Computed values

| compound | symmetry | functional | remark | mixing energy relative to HgIn₂PbCl₄ and HgIn₂PbI₄ in the C2/m structure [meV per atom] |
|---|---|---|---|---|
| Cl₂HgI₂In₂Pb | Cm | LDA | doubtful: it includes the strain energy of another functional's geometry | 19.47 |